DFT results

Cs2AgF4 (Cmce) | PBE | enthalpy of formation: -2.10 eV atom⁻¹